RuSr2O3Br (Pmc2_1, no. 26)
functional: r²SCAN+rVV10
density: 5.78 g/cm³
energy above competing phases: 399 meV/atom
cohesive energy: 4.89 eV/atom
states at Fermi level: 0.07 per eV per atom

WTc3N4Cl8 (C2)
functional: r²SCAN+U+rVV10
density: 4.29 g/cm³
energy above competing phases: 130 meV/atom

TbDy2O3Cl3 (Cmme)
functional: GGA-PBE
density: 6.83 g/cm³
energy above competing phases: 40 meV/atom

FeCo3 (Fm-3m)
functional: GGA-PBE
density: 8.56 g/cm³
energy above competing phases: 61 meV/atom
cohesive energy: 4.97 eV/atom
states at Fermi level: 1.35 per eV per atom

Be4CoB (F-43m, no. 216)
functional: r²SCAN
density: 3.98 g/cm³
cohesive energy: 4.24 eV/atom
states at Fermi level: 0.08 per eV per atom

BiBr (C2/m, no. 12)
functional: r²SCAN+rVV10
density: 6.90 g/cm³
energy above competing phases: 17 meV/atom
cohesive energy: 2.54 eV/atom

FeKF4 (P2_1/c, no. 14)
functional: r²SCAN+rVV10
density: 3.38 g/cm³
energy above competing phases: 17 meV/atom
cohesive energy: 4.40 eV/atom

PrSiB3 (I-4m2, no. 119), spin-restricted
functional: GGA-PBE
density: 5.04 g/cm³
states at Fermi level: 0.22 per eV per atom

Hf9C8 (P-3m1)
functional: r²SCAN
density: 12.59 g/cm³
cohesive energy: 7.97 eV/atom
states at Fermi level: 0.34 per eV per atom

Sn4FeMg (I422, no. 97)
functional: GGA-PBEsol
density: 7.31 g/cm³
states at Fermi level: 0.55 per eV per atom

tetragonal Fe2B (I4/mcm)
functional: GGA-PBE
density: 7.55 g/cm³
energy above competing phases: -42 meV/atom
cohesive energy: 5.67 eV/atom
states at Fermi level: 0.75 per eV per atom
lab value: density = 7.3 g/cm³ (tetragonal)

CoLiS2 (P-3m1, no. 164)
functional: r²SCAN
density: 3.81 g/cm³
energy above competing phases: -4 meV/atom
cohesive energy: 3.95 eV/atom

TlSbO3 (P-31c, no. 163)
functional: r²SCAN+rVV10
density: 7.21 g/cm³
energy above competing phases: -82 meV/atom
cohesive energy: 4.17 eV/atom

Ag2Br3 (P-1, no. 2)
functional: HSEsol
density: 5.64 g/cm³
energy above competing phases: 47 meV/atom

Na3ICl2 (Cmcm, no. 63)
functional: GGA-PBE
density: 2.26 g/cm³
energy above competing phases: 50 meV/atom
cohesive energy: 2.84 eV/atom

Al7Pt2Ni7 (R-3m, no. 166)
functional: GGA-PBE
density: 8.09 g/cm³
energy above competing phases: 69 meV/atom
cohesive energy: 4.91 eV/atom
states at Fermi level: 0.53 per eV per atom

ZrCu3Ba4O9 (Pm-3n, no. 223)
functional: r²SCAN
density: 6.33 g/cm³
energy above competing phases: 16 meV/atom
cohesive energy: 5.36 eV/atom

Cd3Sm (I4/mmm, no. 139)
functional: r²SCAN
density: 8.43 g/cm³
energy above competing phases: 56 meV/atom
states at Fermi level: 0.53 per eV per atom

BeZnCuSe3 (Cc, no. 9)
functional: r²SCAN
density: 5.21 g/cm³
energy above competing phases: 51 meV/atom
cohesive energy: 3.40 eV/atom
states at Fermi level: 0.44 per eV per atom

CrNi6Sb (Fm-3m)
functional: GGA-PBE
density: 8.97 g/cm³
energy above competing phases: 46 meV/atom
cohesive energy: 4.46 eV/atom
states at Fermi level: 0.66 per eV per atom

hexagonal K3As
functional: GGA-PBE
density: 2.07 g/cm³
energy above competing phases: -81 meV/atom
cohesive energy: 1.73 eV/atom
lab value: density = 2.14 g/cm³ (hexagonal, calculated from crystal structure)

Mn2GeS4 (Pnma, no. 62)
functional: r²SCAN+rVV10
density: 3.70 g/cm³
energy above competing phases: -19 meV/atom
cohesive energy: 4.15 eV/atom
lab value: density = 3.59 g/cm³ (orthorhombic, calculated from X-ray cell)

RhMnH2 (R-3m, no. 166)
functional: r²SCAN
density: 7.88 g/cm³
cohesive energy: 3.47 eV/atom
states at Fermi level: 0.26 per eV per atom

CsNbCl6 (F-43m)
functional: GGA-PBE
density: 2.39 g/cm³
energy above competing phases: -35 meV/atom
cohesive energy: 3.60 eV/atom